Calculated properties

clean m-HfO2(-111), surface Hf atom (bonded to 6 O, and to F of the adsorbate; 1.2 Å below the adsorbate-free surface's top heavy atom) beside reacted hexafluoroacetylacetone (enol) (split into C5HF6O2 (on Hf) and H (on O)), adsorbate coverage of 0.76 per nm² | r2SCAN on r2SCAN+rVV10 geometries (remark: other products may be lower) | Bader charge of Hf (ground state): 2.65 e | Bader charge of Hf (with the core hole, counting its charge): 2.78 e
one Hf atom on suspended single-layer 1H-MoS2 with a pair of neighbouring V_S in the upper face, in its adsorbed configuration, reached from the upper face | r2SCAN+rVV10 | Bader charge of Hf: 1.37 e | Hirshfeld moment of Hf: 0.00 μB | net spin moment: 0 μB | shortest Hf-Mo distance: 2.67 Å | shortest Hf-S distance: 2.74 Å
HZO (HfZrO4) (Pc), yttrium-on-zirconium substitution next to a hydrogen interstitial defect, polar orthorhombic phase, alternating Hf/Zr (001) layers, charge state 0 | r2SCAN | Bader charge of Hf (one atom 2.9 Å from the defect's centre): 2.65 e | Bader charge of Hf (one atom 3.1 Å from the defect's centre): 2.65 e | Bader charge of O (one atom 3.1 Å from the defect's centre): -1.34 e | Bader charge of Hf (one atom 3.2 Å from the defect's centre): 2.65 e | Bader charge of O (one atom 3.2 Å from the defect's centre): -1.36 e | Bader charge of O (one atom 3.3 Å from the defect's centre): -1.34 e
TaN–monoclinic HfO2–TaN junction with all three layers (001)-oriented, Hf atom (bonded to 4 O at 2.04 to 2.27 Å and 1 N at 2.27 Å; 2.4 Å into the monoclinic HfO2(001) from the electrode's outer plane) in a stack | r2SCAN (remark: one small model of the interface; the stack has a lower, rebuilt form) | Bader charge of Hf (ground state): 2.46 e | gain of electrons on the atom with a core hole (in the bands within about 1 eV of the Fermi level): 0.51